Computed values

According to r²SCAN, LaMgAu2Ga2 in P-3m1 has a bulk modulus of 90 GPa.
According to r²SCAN, Ti2FeIr2AuAl2 in P-4m2 has a states at Fermi level with spin-orbit coupling of 0.46 per eV per atom.
According to r²SCAN, Ti4CrFe3 in P4/mmm has an energy of formation of -0.14 eV/atom.
At the r²SCAN level, BaAg2Al in R-3m shows a resistivity times mean free path along worst axis of 69.2 ×10⁻¹⁶ Ω m².
At the r²SCAN+rVV10 level, C5H9N2O8Y in C2221 shows a mean Bader charge (N) of -1.34 e, a mean Bader charge (H) of 0.28 e, a mean Bader charge (Y) of 2.37 e, a mean Bader charge (C) of 1.64 e and a mean Bader charge (O) of -1.30 e.
At the r²SCAN level, Ta4GaC2P in P-6m2 shows a resistivity times mean free path along worst axis of 34.7 ×10⁻¹⁶ Ω m².
At the r²SCAN level, Na3Yb2(BO3)3 in Amm2 shows a volume of 10.8 Å³/atom.
According to r²SCAN, La8CuGe5 in I-4 has an electrons per atom (filled shells, La 5d) of 2.1, a band centre from the Fermi level (filled shells, La 5d) of -1.73 eV, an electrons per atom (filled shells, La 4f) of 0.1, a band centre from the Fermi level (filled shells, La 4f) of -1.20 eV, an electrons per atom (filled shells, Cu 3d) of 9.7 and a band centre from the Fermi level (filled shells, Cu 3d) of -3.10 eV.
At the r²SCAN level, Ti3VIn2N2 in P3m1 shows an electrons per atom (filled shells, In 5p) of 2.3, a band centre from the Fermi level (filled shells, In 5p) of -3.43 eV, an electrons per atom (filled shells, N 2p) of 4.1 and a band centre from the Fermi level (filled shells, N 2p) of -5.77 eV.
At the HSE06 level, NaBa2AgH6 in Fm-3m shows a computed band gap of 1.84 eV.
At the r²SCAN level, Rh2Pd3Pt2 in P-1 shows a states at Fermi level with spin-orbit coupling of 1.22 per eV per atom.
At the r²SCAN level, Mg2HfSn in P4/mmm shows a colour CIELAB (L*) of 76, a colour CIELAB (a*) of 1, a colour CIELAB (b*) of 1 and a colour CIELAB (C*) of 1.
At the r²SCAN+rVV10 level, Cu2NpCl6 in P21/c shows an energy above hull of 23 meV/atom, a cohesive energy of 3.86 eV/atom, a density of 4.45 g/cm³ and a formation energy with spin-orbit coupling of -1.512 eV/atom.
According to r²SCAN+rVV10, K4AgBr6 in P4/mnc has a volume of 30.1 Å³/atom.
According to r²SCAN+rVV10, C15H13NO7S in P-1 has a field gradient Vzz (N) of -1.92 ×10²¹ V/m², a field gradient's asymmetry (N) of 0.28, a quadrupole coupling size (N) of 0.948 MHz, a highest NQR line (N) of 0.778 MHz, a field gradient Vzz (S) of 9.11 ×10²¹ V/m² and a field gradient's asymmetry (S) of 0.23.
According to r²SCAN, CaBi(BO3)2 in R-3 has a quadrupole coupling size (Bi) of 26.2 MHz, a highest NQR line (Bi) of 4.37 MHz, a field gradient Vzz (B) of 3.11 ×10²¹ V/m², a field gradient's asymmetry (B) of 0.00, a quadrupole coupling size (B) of 3.05 MHz and a highest NQR line (B) of 1.52 MHz.